DFT results

HISS gives rhombohedral AlTlNAs in R3m a mean density of states in a window of roughly ±0.2 eV centred on E_F of 0.189 states/eV per atom.

r2SCAN meta-GGA gives orthorhombic InB3Sb2As2 in Amm2 (-3% biaxial strain parallel to (001)) (remark: without LO-TO splitting) a maximum zone-center phonon frequency (no LO-TO splitting) of 631 1/cm.

r2SCAN meta-GGA gives CsBrCl2 in R-3m (remark: without LO-TO splitting) a maximum zone-center phonon frequency (no LO-TO splitting) of 270 1/cm.

DFT-LDA predicts that InGa in P4/mmm (on the lattice of InSn) has a mean density of states in a window of roughly ±0.2 eV centred on E_F of 0.475 states/eV per atom.